Computed values

With r2SCAN, we obtain for a Ga atom (bonded to 4 O; to 5 O without the defect; 2.65 Å from the defect) at an O vacancy (charge +2; the missing O was bonded to 3 Ga; nearest metals Ga at 2.1 Å, Ga at 2.3 Å, Ga at 2.7 Å, Ga at 2.7 Å and Ga at 3.8 Å) in amorphous In-Ga oxide (In:Ga = 1:5) (remark: not checked against measurements; a learned potential made the glass; without the cell's charged background, about 0.2 eV higher per unit of positive charge; with the core hole its sign may differ) an initial-state Ga 1s binding-energy shift (relative to its element's mean in the defect-free film) of -0.18 eV and an initial-state Ga 1s binding-energy shift (relative to the same atom without the defect) of -0.05 eV.
Calculations on a Ga atom (with a share of the trapped electrons; neighbours O at 1.91, 1.95 and 2.05 Å; nearest metal Zn at 2.39 Å; 2.9 Å from the defect) at interstitial H (charge -1; as a hydroxyl; nearest metals Ga at 2.4 Å, Ga at 2.6 Å, Ga at 2.9 Å, Zn at 3.0 Å and Ga at 3.1 Å) in a-GaZnO (Ga:Zn = 2:1) with r2SCAN (remark: not checked against measurements; a learned potential made the glass; metals trap two of the electrons; without the cell's charged background, about 0.2 eV higher per unit of positive charge; with the core hole its sign may differ) yield an initial-state Ga 1s binding-energy shift (relative to its element's mean in the defect-free film) of -0.12 eV and an initial-state Ga 1s binding-energy shift (relative to the same atom without the defect) of -0.52 eV.